First-principles data

We ran DFT (r2SCAN) on VTaC2 (P4/mmm) (in the unit cell of TaNbC2) and found that its compression modulus is 215 GPa.